{"formula": "Pt2Si", "sg": "I4/mmm", "xc": "DFT (r2SCAN)", "transverse speed of sound in a polycrystal [km/s]": 2.161, "elastic Debye temperature [K]": 290.8}